Computed values

compound & case & theory & remark & result \\
\hline
a 4-atom Au cluster on θ-TaN(0001), with a full layer of NH in the places of the next N & lowest form found, unreacted with the surface & GGA-PBEsol & the same calculation in r2SCAN+rVV10 missed its lab check; a larger cell may hold a lower, longer shape; an idealized termination & cluster binding energy per atom vs. separated adatoms on the surface (positive = bound) 0.86 eV; adatom detachment energy (one atom, final state an isolated adatom) 1.18 eV; E_f/atom, referenced to the bulk metal 1.51 eV; binding energy per atom relative to free atoms (positive = bound) 2.22 eV; energy required to break up into separate 2- and 2-atom clusters on the surface 1.21 eV \\
Ir_6 cluster supported on a WSe2 monolayer & putative global minimum, unreacted with the surface & GGA-PBEsol & the same calculation in r2SCAN+rVV10 missed its lab check & cluster binding energy per atom vs. separated adatoms on the surface (positive = bound) 1.94 eV; adatom detachment energy (one atom, final state an isolated adatom) 2.86 eV; E_f/atom, referenced to the bulk metal 2.99 eV; binding energy per atom relative to free atoms (positive = bound) 5.39 eV; energy required to break up into separate 3- and 3-atom clusters on the surface 5.02 eV \\